{"compound": "CdK2SiTe4", "space_group": "No. 121", "method": "BEEF-vdW", "energy of formation [eV/atom]": -0.6}
{"compound": "AgAuCa", "space_group": "No. 44", "method": "PBEsol", "energy of formation [eV/atom]": -0.5}
{"compound": "PtSnMo6", "space_group": "No. 200", "method": "optB88-vdW", "energy of formation [eV/atom]": 0.0}
{"compound": "In4HgSb4Se", "space_group": "No. 160", "method": "r2SCAN", "energy of formation [eV/atom]": -0.3}
{"compound": "TlSiS3", "space_group": "No. 162", "method": "rVV10", "energy of formation [eV/atom]": -0.4}
{"compound": "ZnCuHf4", "space_group": "No. 123", "method": "OFR2", "energy of formation [eV/atom]": -0.2}
{"compound": "B3GaN4", "space_group": "No. 156", "method": "PBEsol", "energy of formation [eV/atom]": -0.8}
{"compound": "TaTi3CN", "space_group": "Cm", "method": "optB88-vdW", "remark": "doubtful: it includes the strain energy of another functional's geometry", "energy of formation [eV/atom]": -1.1}
{"compound": "Hg3Sc6CdMg2", "space_group": "No. 65", "method": "LDA", "remark": "doubtful: it includes the strain energy of another functional's geometry", "energy of formation [eV/atom]": -0.4}
{"compound": "SrSe4", "space_group": "No. 15", "method": "PBEsol", "energy of formation [eV/atom]": -0.7}
{"compound": "AlTi", "space_group": "No. 62", "method": "rSCAN", "remark": "doubtful: it includes the strain energy of another functional's geometry", "energy of formation [eV/atom]": -0.4, "observed": "AlTi (P4/mmm): formation enthalpy = -75 kJ/mol (298 K)"}
{"compound": "Sc2Se2Te", "space_group": "No. 71", "method": "LDA", "energy of formation [eV/atom]": -1.6}
{"compound": "MoTa2", "space_group": "No. 69", "method": "RPA@r²SCAN", "energy of formation [eV/atom]": -0.1}
{"compound": "V3SnC2Ge2", "space_group": "No. 25", "method": "SOGGA", "energy of formation [eV/atom]": 0.5}
{"compound": "MgAs2O6", "space_group": "No. 162", "method": "SevenNet-l3i5 (machine-learned potential)", "energy of formation [eV/atom]": -1.6}
{"compound": "MgZn5S4Se2", "space_group": "P3m1", "method": "PBEsol", "energy of formation [eV/atom]": -0.8}
{"compound": "Sb2S2Te", "space_group": "No. 160", "method": "rev-vdW-DF2", "energy of formation [eV/atom]": -0.3}
{"compound": "ScNa2PS4", "space_group": "No. 10", "method": "r2SCAN", "energy of formation [eV/atom]": -1.3}
{"compound": "TiFe4Au", "space_group": "F-43m", "method": "PBEsol", "remark": "doubtful", "energy of formation [eV/atom]": -0.2}
{"compound": "GeSi3O8", "space_group": "No. 81", "method": "r2SCAN", "energy of formation [eV/atom]": -2.7}
{"compound": "SbB3As4", "space_group": "No. 115", "method": "PET-MAD-S 1.6 (machine-learned potential)", "energy of formation [eV/atom]": 0.1}
{"compound": "PtTiSi", "space_group": "No. 189", "method": "AM05", "energy of formation [eV/atom]": -1.0}
{"compound": "Ta2Se5", "space_group": "No. 65", "method": "r2SCAN", "energy of formation [eV/atom]": -0.5}
{"compound": "CuAg2PS4", "space_group": "No. 82", "method": "HSE06", "energy of formation [eV/atom]": -0.3}